## bare Ru(0001), surface Ru atom (bonded to 9 Ru, and to Al of the adsorbate; level with the adsorbate-free surface's top heavy atom) beside intact adsorbed AlCl3, coverage 0.99 per nm²
r2SCAN ΔSCF on r2SCAN+rVV10 geometries results
remark: its lab check passed, but had no case like this; at best metastable, as a reacted form is lower
Ru 3d5/2 BE (vs. E_F, one-point calibration to experiment): 279.53 eV
Ru 3d5/2 relative binding energy (substrate line set to zero): -0.47 eV
Ru 3d5/2 BE shift from the substrate line (initial-state part only): -0.47 eV
Ru 3d5/2 final-state shift vs. the substrate line: 0.00 eV